{"compound": "CdZn2O3", "space_group": "Cc", "method": "r2SCAN", "mass per unit volume [g/cm3]": 6.13, "formation energy with respect to competing phases [meV/atom]": 46, "E_coh [eV atom⁻¹]": 3.53}
{"compound": "Mg4PtAl3Cr4S16", "space_group": "#10", "method": "HSE06", "mass per unit volume [g/cm3]": 3.45, "formation energy with respect to competing phases [meV/atom]": 39}
{"compound": "Li4TeO5", "space_group": "#2", "method": "r2SCAN", "mass per unit volume [g/cm3]": 4.29, "formation energy with respect to competing phases [meV/atom]": -45, "E_coh [eV atom⁻¹]": 4.19}
{"compound": "TiW2Re", "space_group": "#71", "method": "r2SCAN", "mass per unit volume [g/cm3]": 16.12, "formation energy with respect to competing phases [meV/atom]": 28, "E_coh [eV atom⁻¹]": 7.28, "electronic density of states at the Fermi level N(EF) [per eV per atom]": 0.45}
{"compound": "LuTe", "space_group": "P63/mmc", "method": "r2SCAN+rVV10", "mass per unit volume [g/cm3]": 9.18, "E_coh [eV atom⁻¹]": 4.83, "electronic density of states at the Fermi level N(EF) [per eV per atom]": 0.639}
{"compound": "LaCdO", "space_group": "P4/nmm", "method": "r2SCAN", "mass per unit volume [g/cm3]": 6.31, "formation energy with respect to competing phases [meV/atom]": 36, "electronic density of states at the Fermi level N(EF) [per eV per atom]": 0.35}
{"compound": "Ni7SnTa16O48", "space_group": "#12", "method": "r2SCAN+U", "mass per unit volume [g/cm3]": 8.49}
{"compound": "ordered HgSe0.25S0.75", "space_group": "#215", "method": "r2SCAN", "mass per unit volume [g/cm3]": 7.55, "formation energy with respect to competing phases [meV/atom]": 29, "E_coh [eV atom⁻¹]": 1.86, "electronic density of states at the Fermi level N(EF) [per eV per atom]": 0.00}